First-principles data

A neutral Al-on-Ga antisite (site 1 of 2) in InGa2AlSb4 [R3m] (32-atom cell) was studied in r²SCAN, where its mean outward shift of the defect site's first shell of neighbours equals 0.008 Å and its largest shift of a host atom equals 0.010 Å.
Bi_{Se} (site 4 of 4) in CdMn3Se4 (cadmium manganese selenide) [P3m1] (under +2.4% of biaxial strain in the (0001) plane, 25% Bi) was studied in PBEsol0, where its calculated gap between filled and empty levels equals 0.000 eV, its net spin moment of the cell equals 14 μB and its largest spin moment on one atom equals 4.535 μB.
Within LDA, neutral V_{Te} in PdPTe [Cm] (24-atom cell, from the pure elements) is found to have a defect formation energy of 1.51 eV.
The (11-20) surface plane of CoPt intermetallic [R-3m] (5.3 Å film) was studied in PBEsol (remark: doubtful: it includes the strain energy of another functional's geometry), where its surface energy equals 2.61 J/m2.
The (100) surface of ZrTiN2 [Pmmn] (6.2 Å film) was studied in revPBE, where its work function equals 2.60 eV.
Within LDA, the (010) surface plane of HgP4 (mercury phosphide) [P21/c] (10.4 Å film) (remark: doubtful: it includes the strain energy of another functional's geometry) is found to have a surface energy of 0.74 J/m2.
The (11-20) surface plane of ordered Ga0.5Al0.5N [P3m1] (6.3 Å film) was studied in PBE, where its surface energy equals 1.88 J/m2.
The (11-20) surface plane of ordered Ta0.5Nb0.5N [P-6m2] (8.9 Å film) was studied in PBEsol (remark: doubtful: it includes the strain energy of another functional's geometry), where its surface energy equals 2.99 J/m2.
The (100) surface plane of In3PAsSb [Imm2] (4.4 Å film) was studied in HSE06, where its calculated band gap equals 1.71 eV.
Experimentally, PbSe (Fm-3m) has a = 6.15 Å (300 K) and a density of 8.3 g/cm³. Within PBE, rocksalt lead monoselenide is found to have a lattice constant a of 6.212 Å, a density of 7.929 g/cm³, a mean distance to the nearest neighbour of 3.106 Å and a mean distance from Se to its 6 nearest neighbours of 3.106 Å.
Within PBE+D4, FeSi-type BeAu (remark: doubtful) is found to have a density of states within about 0.4 eV of the Fermi level of 0.211 states/eV per atom.
Neutral O_{i} in ordered In0.5Ga0.5S [R3m] (28-atom cell, from the pure elements) was studied in LDA (remark: doubtful: it includes the strain energy of another functional's geometry), where its defect formation energy equals -0.96 eV.
The (10-10) surface plane of CaMgS2 (calcium magnesium sulfide) [R-3m] (4.5 Å film) was studied in PBE+D3, where its ionization energy equals 5.07 eV.
Within PBE+D3(BJ), a sheet of SnGeS2Se2 [Pm] (1 layer) is found to have a cleavage energy of 0.35 J/m2.
Zn_{Si} (site 2 of 2) in G-phase Ni16V6Si7 (1 in 7) was studied in PBE, where its substitution energy equals 2.17 eV.
When SiO2 (amorphous) is measured, the electron affinity is 0.9 eV (300 K, approximate). The (100) surface of SiO2 [Pna21] (10.3 Å film) was studied in HSE06@PBE, where its electron affinity equals 4.15 eV.